## polar orthorhombic ZrO2 whose cation sites are 3.12% Ga and 3.12% Sc, with 1.56% of the O sites vacant to compensate, stress-free, one quasi-random Zr30GaScO63 cell, uniform polarization reversal with the polar and spacer layers swapping roles
r2SCAN meta-GGA results
remark: the same calculation in r2SCAN+rVV10 missed its lab check; real films switch at far lower fields
intrinsic coercive field from max. dE/dP along the path, forward switching: 6.8 MV/cm
ideal coercive field from the steepest point of the switching energy profile, backward: 5.0 MV/cm

## B-doped wurtzite Al0.75Sc0.25N with B on 8.33% of cation sites, (0001) film at -3% biaxial strain, one quasi-random Al32Sc12B4N48 cell, uniform polarization reversal through the layered hexagonal structure
r²SCAN+rVV10 results
remark: this method missed its lab check; real films switch at far lower fields
intrinsic coercive field from max. dE/dP along the path, forward switching: 32.3 MV/cm
ideal coercive field from the steepest point of the switching energy profile, backward: 32.8 MV/cm

## polar orthorhombic Hf0.5Zr0.5O2 whose cation sites are 6.25% Gd and 3.12% Ce, with 1.56% of the O sites vacant to compensate, stress-free, one quasi-random Zr15Hf14Gd2CeO63 cell, uniform polarization reversal with oxygen crossing the cation planes, through Pbcm
DFT (PBEsol) results
remark: the same calculation in r2SCAN+rVV10 missed its lab check; real films switch at far lower fields
intrinsic coercive field from max. dE/dP along the path, forward switching: 16.6 MV/cm
ideal coercive field from the steepest point of the switching energy profile, backward: 20.9 MV/cm

## Si-substituted Pca2₁ HfO2, 6.25% of cation sites, (111) film at -2% biaxial strain, one quasi-random Hf30Si2O64 cell, uniform polarization reversal through the tetragonal structure
r2SCAN meta-GGA results
remark: the same calculation in r2SCAN+rVV10 missed its lab check; the tetragonal structure is distorted; real films switch at far lower fields
intrinsic coercive field from max. dE/dP along the path, forward switching: 13.7 MV/cm
ideal coercive field from the steepest point of the switching energy profile, backward: 13.8 MV/cm

## Ca-doped polar orthorhombic ZrO2 (Pca2₁) with Ca on 3.12% of cation sites and charge-compensating vacancies on 1.56% of O sites, (111) film at -2% biaxial strain, one quasi-random Zr31CaO63 cell, uniform polarization reversal through the tetragonal structure
r²SCAN+rVV10 results
remark: this method missed its lab check; real films switch at far lower fields
intrinsic coercive field from max. dE/dP along the path, forward switching: 7.6 MV/cm
ideal coercive field from the steepest point of the switching energy profile, backward: 6.2 MV/cm

## polar orthorhombic HfO2 whose cation sites are 3.12% La and 3.12% Al, with 1.56% of the O sites vacant to compensate, stress-free, one quasi-random Hf30LaAlO63 cell, uniform polarization reversal with oxygen crossing the cation planes, through Pbcm
DFT (PBEsol) results
remark: the same calculation in r2SCAN+rVV10 missed its lab check; real films switch at far lower fields
intrinsic coercive field from max. dE/dP along the path, forward switching: 18.3 MV/cm
ideal coercive field from the steepest point of the switching energy profile, backward: 16.4 MV/cm

## B-doped wurtzite Ga0.75Sc0.25N with B on 16.7% of cation sites, stress-free, one quasi-random Ga28Sc12B8N48 cell, uniform polarization reversal through the layered hexagonal structure
DFT (PBEsol) results
remark: the same calculation in r2SCAN+rVV10 missed its lab check; real films switch at far lower fields
intrinsic coercive field from max. dE/dP along the path, forward switching: 27.6 MV/cm
ideal coercive field from the steepest point of the switching energy profile, backward: 24.6 MV/cm

## La-doped wurtzite GaN with La on 4.17% of cation sites, stress-free, one quasi-random Ga46La2N48 cell, uniform polarization reversal through the layered hexagonal structure
DFT (PBEsol) results
remark: the same calculation in r2SCAN+rVV10 missed its lab check; real films switch at far lower fields
intrinsic coercive field from max. dE/dP along the path, forward switching: 37.5 MV/cm
ideal coercive field from the steepest point of the switching energy profile, backward: 37.5 MV/cm